* actinium palladium silicide Ac2Pd6Si [R-3m]: r2SCAN modulus of rigidity 23 GPa, elastic modulus (E) 65 GPa
* Co3NiSi8 [Pm-3m]: r2SCAN modulus of rigidity 85 GPa, elastic modulus (E) 223 GPa
* barium lutetium oxide Ba3Lu2O6 [I4/mmm]: r2SCAN modulus of rigidity 43 GPa, elastic modulus (E) 111 GPa
* Li4MgIn2GeTe4S4 [P-42m]: r2SCAN modulus of rigidity 15 GPa, elastic modulus (E) 40 GPa
* Sr2LaV2O7 [I4/mmm]: r2SCAN modulus of rigidity 86 GPa, elastic modulus (E) 219 GPa
* bcc iron [Im-3m]: r2SCAN modulus of rigidity 67 GPa, elastic modulus (E) 177 GPa [measured: shear modulus 81.6 GPa (bcc), Young's modulus 200 GPa (bcc, 298 K)]
* KNa11BiNb3O16 [C2]: r2SCAN modulus of rigidity 38 GPa, elastic modulus (E) 96 GPa
* TiSi8N12 [P21/m]: r2SCAN modulus of rigidity 101 GPa, elastic modulus (E) 264 GPa